Calculated properties

hexagonal CaNi3Ga2 in P6/mmm; r²SCAN; 450 nm reflectance: 38 %; 550 nm reflectance: 57 %; 633 nm reflectance: 66 %; 650 nm reflectance: 68 %
orthorhombic Ca2SnSe4 in Pnma; r2SCAN+rVV10; atomic volume: 30.0 Å3/atom
BaCl2 in P-62m; r2SCAN+rVV10; Ba 5p PDOS per atom integrated over occupied states: 6.0; Ba 5p-band center vs. VBM (occupied states): -10.39 eV; Cl 3p PDOS per atom integrated over occupied states: 5.8; Cl 3p-band center vs. VBM (occupied states): -1.05 eV
monoclinic Ag2PbMnF8 in P2/m; HSE06; computed minimum direct energy gap: 2.31 eV; computed band gap with SOC: 2.17 eV
Ba3YPtRuO9 in C2/m; r²SCAN; ratio of bulk to shear moduli (K/G): 2.93; speed of sound (longitudinal): 4.96 km/s; transverse speed of sound: 2.40 km/s; v_m: 2.70 km/s; Debye temperature (Θ_D): 328 K; minimum lattice thermal conductivity κ_min: 0.90 W/m·K
monoclinic KInP2S7 in C2; r2SCAN + spin-orbit coupling; r2SCAN band gap with spin-orbit coupling: 2.51 eV
orthorhombic AcCu2GaS4 in I222; r²SCAN; closest Cu–S contact distance: 2.21 angstrom; closest Ga–S contact distance: 2.28 angstrom; closest Ac–S contact distance: 3.13 angstrom
orthorhombic ErSi2 in Cmcm; r²SCAN; mean Bader atomic volume of erbium: 15.5 Å^3; mean Bader atomic volume of silicon: 21.5 Å^3
tetragonal Ba2Ag2ZnO2Se2 in I4/mmm; r²SCAN; bulk modulus K: 68 GPa
tetragonal SrCa2YbSb2O in I4mm; r2SCAN+rVV10; interband ε_2 at 3 eV: 9.4; interband ε_2 at 5 eV: 7.7
tetragonal Y4Ru3Ga in P4/mmm; r²SCAN; formation energy from the elements: -0.41 eV atom⁻¹
orthorhombic Sc7C2Sb3 in Cmmm; r²SCAN; electric field gradient V_zz at C: 0.48 ×10²¹ V/m²; asymmetry parameter of the electric field gradient at C: 0.80